* amorphous HfO2 slab terminated by 6.7 F per nm², reaction MoO2Cl2 → MoO2Cl* + Cl* (with one of the surface's O pulled off it and onto the Mo in the product's settled form), 1.19 nm² cell: r2SCAN+rVV10 (remark: not checked against measurements; one patch of a glass that a learned potential made; the slab has a lower form) reaction energy from the separated reactants to the adsorbed products, with the surface annealed -1.95 eV